Computed values

formula	space group	case	method	result
cubic aluminum arsenide (AlAs)	F-43m	copper interstitial at the Al-core 30-degree Shockley partial, Burgers vector 1/6⟨112⟩, line along ⟨110⟩, glide plane (111), core structure: glide set, with its core atoms paired along the line, one defect per 16.1 Å of line	r²SCAN	nearest-neighbor distance of Cu in bulk, q = +1 2.49 Å; Löwdin atomic charge on Cu in the bulk (q = +1) 0.83 e
cubic gold (Au)	Fm-3m	Cu_Au at the 60° 1/2⟨110⟩ dislocation, Burgers vector 1/2⟨110⟩, line along ⟨110⟩, glide plane (111), one defect per 8.7 Å of line	GGA-PBEsol	Cu nearest-neighbour distance in bulk 2.83 Å; Löwdin charge of Cu in the bulk 0.36 e
cubic aluminum phosphide (AlP)	F-43m	Cu_Al at the Al core of the 30° Shockley partial dislocation, Burgers vector 1/6⟨112⟩, line along ⟨110⟩, glide plane (111), core structure: glide set, with its core atoms paired along the line, one defect per 15.5 Å of line	r²SCAN	distance between Cu and its closest neighboring atom at the core, charge 0 2.22 Å; Löwdin charge on Cu at the dislocation core in charge state 0 0.70 e; distance of the lowest-energy site from the dislocation core centre, charge state 0 0.6 Å; excess Voronoi volume, in the undecorated dislocation core, of the lowest-energy site for defect charge 0 4.0 %